Simulation summary

| crystal | symmetry | system | method | remark | result |
|---|---|---|---|---|---|
| Ga2Al2PAs3 | P1 | neutral Ga-on-As antisite (site 3 of 3), 32-atom cell | DFT (r2SCAN) | doubtful | total spin moment per cell 2 Bohr magnetons |
| rhombohedral scandium zinc indium oxide (ScZnInO4) | R3m, no. 160 | neutral vacancy on the scandium sublattice, supercell of 28 atoms | DFT (PBEsol) | - | total spin moment per cell 3.001 Bohr magnetons; max. atomic spin moment ms 0.431 Bohr magnetons |
| Sc3InN4 | I4/mmm | neutral Sc vacancy (site 1 of 2), 32-atom cell | DFT (PBEsol) | doubtful | total spin moment per cell 0.477 Bohr magnetons; max. atomic spin moment ms 0.037 Bohr magnetons |
| orthorhombic ScAlCS | Pmm2, no. 25 | neutral vacancy on the scandium sublattice, supercell of 32 atoms | DFT-LDA | - | total spin moment per cell 1.004 Bohr magnetons; max. atomic spin moment ms 0.399 Bohr magnetons |